DD-PBE0 on r2SCAN geometries gives a single interstitial Co atom in a-Ge2As3Se5 (q = 0, ensemble mean over amorphous models, lowest-energy site in each) (remark: not checked against measurements; a learned potential made the glass; the guest binds to a flaw of the glass in some cells; the glass settled further in some cells) a solution energy relative to a free cobalt atom of -3.93 eV.

r2SCAN-D4//ωB97X-D3(BJ) gives the reactant complex of the gas-phase silylation Cu(iPr-amd) + SiHCl3 → Cu(SiCl3) + HiPr-amd (singlet; HiPr-amd: N,N'-diisopropylacetamidine, iPr-amd: N,N'-diisopropylacetamidinate) (remark: not checked against measurements) an enthalpy change from the free reactants at 298 K of -129.8 kJ mol⁻¹.

r2SCAN+rVV10//rev-vdW-DF2 predicts that H2(ads) → 2 H(ads) on Ir(111) with 7.8 preadsorbed Cl atoms per nm² (1.03 nm² surface supercell) (remark: the same calculation in rev-vdW-DF2 missed its lab check on clean surfaces' barriers; the search may have missed a lower arrangement of the layer; no saddle was found on the path) has a barrier along the proposed path, relative to the adsorbed reactant of 0.16 eV, a maximum energy along the proposed path relative to the separately adsorbed products of 0.21 eV and a highest energy on the proposed pathway, relative to the vapour-phase reactant of -0.20 eV.

r2SCAN ΔSCF gives a metal with a share of the trapped electrons at interstitial H (charge -1; with two electrons trapped on metals) in amorphous In-Ga oxide (In:Ga = 1:1) (remark: not checked against measurements; a learned potential made the glass; some sites may ionize in a larger cell; some sites aren't minima in HSE06; most sites include a lasting rearrangement of the glass; most sites are probably less stable than at charge +1) an In 3d ΔBE spread (1σ over the 47 selected sites that are In) of 0.26 eV.

PBEsol on rescaled r2SCAN geometries predicts that a freestanding 0.69-nm-thick (100)-oriented thin film of AsNb (space group I41md) (4 atomic layers thick, top surface covered by an ordered oxygen overlayer at 2.4 atoms nm⁻², T = 300 K, current ∥ [001]) (remark: not checked against measurements; a slightly lower magnetic state may exist; for the clean film: a slightly lower magnetic state may exist) has a ballistic conductance ratio G/G_clean (same crystallographic direction) of 0.628.

HSE06-D3//r2SCAN+rVV10 predicts that Ta(NMe2)5 adsorbed on GaN(0001), with OH on three in four of the top Ga atoms and H2O on the rest (coverage 0.95 × 10¹⁴ cm⁻², molecular state) (remark: not checked against measurements; the slab has an unscreened polarization field; the surface is metastable, as it has a lower form) has an electronic adsorption energy ΔE_ads, exothermic negative of -0.83 eV.

r2SCAN meta-GGA predicts that Sb at the Σ7 (321)[-111] symmetric tilt grain boundary in bcc Mo (substituting for Mo 2.0 Å from the boundary plane, one solute atom per 0.93 nm²) (remark: this method missed its lab check) has an E_seg relative to a substitutional site in bulk Mo (negative if bound) of -0.34 eV.

HSE06 hybrid DFT predicts that a vacancy–vacancy defect pair (V(O)–V(Si)) in zircon-type O4SiZr (charge -3, spin 1/2, about Cs symmetry, nucleus: Zr with 7 O at 2.00 to 2.36 Å, 3.71 Å from the atom with the most spin) has a site spin magnetisation (Voronoi-cell integration) of 0.180 electrons, a local s-channel spin population (PAW-sphere projection) of 0.015 electrons, a net p-electron spin within the atom's projector augmented-wave sphere of 0.003 electrons, a d-orbital spin population in the atom's PAW sphere of 0.088 electrons and a f-projected spin magnetization within the atom's PAW sphere of 0.001 electrons.

r2SCAN on HSE06 geometries predicts that Li on Al's site next to interstitial H in wurtzite AlN (space group P63mc) (charge 0, spin 1/2, about Cs symmetry) has a total aluminum spin population of 0.00 electrons, a total hydrogen spin population of 0.00 electrons, a total lithium spin population of 0.03 electrons and a total nitrogen spin population of 0.97 electrons.

DFT (PBEsol) predicts that Zn at the Cu(111)/Ta-terminated rock-salt TaN(111) coincidence interface (one impurity atom per 0.72 nm², near-coincidence match of 13:9 surface cells, in-plane rotation 13.9°, misfit accommodated by straining TaN -2.3% and -2.3%) (remark: not checked against measurements; an idealized interface, with no sites tried inside the TaN; the partner has distorted) has an E_seg at the most favorable segregation site, relative to a substitutional site in bulk Cu (negative if bound) of -0.07 eV.

r2SCAN+rVV10 gives a short-circuited metal-insulator-metal stack (metal: Pt(111), insulator: wurtzite Al0.67Sc0.33N(0001)) (8 cation planes thick, ordered alloy with zigzag chains of the rarer cation, fcc Pt strained to fit the film, abrupt single-domain model, with 1 N removed and 1 O added for each outermost cation at its top interface, polarized toward the top interface) (remark: not checked against measurements; a band edge is near the Fermi level in r2SCAN+rVV10, so carriers may spill into the film) an electron barrier shift ΔΦe at the upper interface (nonstoichiometric minus stoichiometric) of -2.33 eV.

rev-vdW-DF2 gives surface-bound AlClI3 on aluminum-terminated NiAl(100) (remark: an adsorbate has partly split; some starts fell apart, so it may be short-lived) a shortest Al-Al bond length at the adsorbate/surface interface of 2.50 angstrom, a minimum adsorbate–surface Cl–Al distance of 2.32 angstrom, a minimum adsorbate–surface I–Al distance of 2.67 angstrom, an Al-Cl bond length of the adsorbed species of 2.52 angstrom and a longest Al–I bond in the adsorbed species of 3.16 angstrom.

DFT-LDA gives rock salt GaN with Li on 8.33% of the cation sites and P on 8.33% of the cation sites (stress-free, one quasi-random Ga40Li4P4N48 cell) (remark: not checked against measurements) an a-axis lattice parameter of 4.201 angstrom.

ωB97M-V//ωB97X-D3(BJ) predicts that gaseous Co(Me-amd)(HCOO) (Me-amd: N,N'-dimethylacetamidinate) has an E(S = 1/2) − E(S = 3/2) of 40.6 kJ mol⁻¹.

HSE06-D3(BJ)//r2SCAN+rVV10 predicts that the etch step (*Ge)2(*GeF)GeF + H2O(g) + H2O(g) → (*Ge)2(*GeF)Ge(OH) + HF(g) + H2O(g) (H2O replacing F, with a second H2O as the proton's relay) on dimerized Ge(100)-(2×1) with one terminal Ge-F bond per dimer atom (1.28 nm² supercell) (remark: its k-points omit Γ, so the gap may be too wide) has a computed electronic band gap of the thin slab prior to the step, with surface states included of 1.75 eV, a highest occupied orbital energy of the initial slab on the absolute vacuum scale of -7.59 eV, a lowest unoccupied level of the slab relative to the vacuum level before reaction of -5.84 eV, a computed Eg (thin slab with surface states, after the step, any gaseous product desorbed) of 1.74 eV, a highest occupied eigenvalue of the reacted slab, referenced to the vacuum level, with no gas-phase products present of -7.20 eV and a lowest unoccupied energy level of the slab relative to vacuum after the reaction step and removal of any gaseous product of -5.46 eV.

ωB97M-V//r2SCAN+rVV10 with a CCSD(T) cluster correction gives the etch step (*O)2SiF2 + HF(g) + NH3(g) → (*O)SiF3 + *OH + NH3(g) (HF breaking the Si-O back bond, with NH3 as the proton's relay) on a-SiO2 with 4.1 OH/nm² (starting geometry around one Si atom: Si-F bonds of 1.58 and 1.58 Å, Si-O bonds of 1.59 and 1.61 Å, in a cell of 1.45 nm²) (remark: r2SCAN+rVV10 missed its lab check on barriers; a barrierless path may exist; a higher saddle may lie on the way; one patch of a glass that a learned potential made; one site of one small amorphous model; the product is barely a minimum; the reference surface relaxed to a lower form; the saddle covers only a later part of the step; the saddle covers only part of the step; the surface is metastable, as it has a lower form) a backward barrier from the adsorbed product state of 0.09 eV.